Computed values

Calculations on ZrNi (Pnma) with DFT (r2SCAN) yield a resistivity times mean free path along worst axis of 23.4 ×10⁻¹⁶ Ω m². With DFT (r2SCAN), we obtain for YbHfRh$_{2}$ (P4/mmm) a resistivity times mean free path along worst axis of 16.3 ×10⁻¹⁶ Ω m² and a spin polarisation of current of 42 %. Calculations on La2Cu3InGa4 (P-4m2) with DFT (r2SCAN) yield a resistivity times mean free path along worst axis of 25.1 ×10⁻¹⁶ Ω m². Calculations on Sc4Bi2SbTe (P2/m) with r²SCAN+rVV10 yield a resistivity times mean free path along worst axis of 26.8 ×10⁻¹⁶ Ω m².